At the r2SCAN+rVV10 level, perovskite CaTiO3 where K substitutes for 1 Ca and Nb substitutes for 1 Ti, per 8 formula units (one quasi-random cell, stress-free) (remark: not checked against measurements; the perovskite cell's tilts and polarity may come from its cation order) shows an energy relative to 0.875 perovskite CaTiO3 + 0.125 perovskite KNbO3 of 85.5 meV per formula unit.